Simulation summary

* WMoSe2Te2 (#187), +1% (0001) biaxial strain, out-of-plane dimension fixed: rev-vdW-DF2 electron band mass 0.46 mₑ